Ni/Si-terminated NiSi(010) with C at the transition state for inward diffusion, b < a < c, 1.7×10¹⁴ C atoms/cm², connecting the best site in the top 2.15 Å with the best site 2.15 to 4.3 Å down
functional: rev-vdW-DF2
remark: the saddle leads to a state with a displaced host atom
z(C) − z(top atoms of clean surface): -2.26 Å
r(C–nearest Si): 1.87 Å
r(C–nearest Ni): 1.94 Å
Bader charge on C: -1.73 e